[DFT (r2SCAN)] Ca2BiF [No. 129], (100) slab, film 11.6 angstroms in thickness: CBM depth below vacuum = 2.15 eV
[hybrid DFT (HSE06)] V4MoIr5 [No. 123], (101) slab, film 5.4 angstroms in thickness (remark: doubtful: it includes the strain energy of another functional's geometry): surface energy σ = 2.99 J m⁻²
[r2SCAN+rVV10] Nb4Ru5Ir [P-1]: density of electronic states g(E) within roughly 0.4 eV on either side of the Fermi level = 0.636 states/eV per atom
[AM05] magnesium oxide (MgO) [No. 156], substitutional N on the O site (site 4 of 6), site fraction 1/24: computed max. energy gap near EF = 2.124 eV, computed E_LUMO − E_HOMO = 0.000 eV; vs lab value: undoped MgO (rocksalt, Fm-3m): band gap = 7.67 eV (direct)
[DFT (r2SCAN)] ordered Ge0.2Si0.8 [No. 119], neutral vacancy on the Si sublattice (site 1 of 5), periodic cell with 50 atoms (remark: doubtful: a label or description may not fit the structure that was computed): average outward relaxation of the first-neighbor shell around the defect = -0.593 Å, max. displacement of host atoms = 2.243 Å
[r2SCAN+D3(BJ)-ATM] Zr4PdAu [No. 123], (110) slab, film 7.0 angstroms in thickness: WF = 3.74 eV
[DFT (r2SCAN)] Rh2CoAl, (11-20) film, ca. 8 Å thick, outermost aluminum exchanged for platinum: density of electronic states g(E) within roughly 0.2 eV on either side of the Fermi level = 0.936 states/eV per atom, electron spin polarization in an energy window around EF = -16.54 %, max. atomic spin moment ms = 2.116 Bohr magnetons
[DFT (PBEsol)] HfTa2Nb3N6 [No. 187], substitutional O on the N site (next to 6 Nb), site fraction 1/24: substitution energy E_sub = -0.60 eV
[DFT (r2SCAN)] Sc6As2S [C2/m]: formation energy = -1.24 eV per atom
[DFT (r2SCAN)] Ti6Ta2Mo [P-3], neutral Ti-on-Ta antisite, 27-atom cell: average outward relaxation of the first-neighbor shell around the defect = -0.013 Å, max. displacement of host atoms = 0.026 Å
[DFT (r2SCAN)] Fe2Si8As3P5 [No. 1]: cell length a = 6.115 Å, cell length b = 6.309 Å, cell length c = 8.668 Å, ρ_calc = 3.970 g/cm^3, mean NN distance = 2.262 Å, mean bond length at the Si site for 4-fold coordination = 2.314 Å
[DFT (PBEsol)] Au3In3Sb [No. 148]: density of electronic states g(E) within roughly 0.4 eV on either side of the Fermi level = 0.378 states/eV per atom, elastic stiffness coefficient c11 = 79.61 GPa, elastic stiffness coefficient c12 = 75.07 GPa, elastic stiffness coefficient c13 = 50.61 GPa, elastic stiffness coefficient c33 = 68.31 GPa, elastic stiffness coefficient c44 = 7.97 GPa